Compound & Case & Theory & Remark & Polar displacement in the film's middle as a share of the bulk's (along the bulk's direction) [%] & Polar displacement of the cations relative to the anions in the film's middle (in-plane magnitude) [Å] & Polar displacement of the cations relative to the anions in the film's middle (out-of-plane magnitude) [Å] \\
\hline
a free-standing (110) film of 6 cation layers cut from polar orthorhombic (Pca21) ZrO2 & polar axis c, bare & r²SCAN+rVV10 & not checked against measurements & 94 & 0.272 & 0.000 \\